Simulation summary

Na2V3O6F5 (space group Cc), wavelength: 1064 by crystal optics for second-harmonic generation (r2SCAN's bands, shifted to HSE06's gap) => walk-off of the best phase-matched direction at 1064 nm 10.8 degrees, birefringence at 1064 nm 0.338, shortest phase-matched harmonic 350 nm
LiAlSi2S6 (space group Fdd2), wavelength: 1064 by crystal optics for second-harmonic generation (r2SCAN's bands, shifted to HSE06's gap) => walk-off of the best phase-matched direction at 1064 nm 2.8 degrees, birefringence at 1064 nm 0.123, shortest phase-matched harmonic 371 nm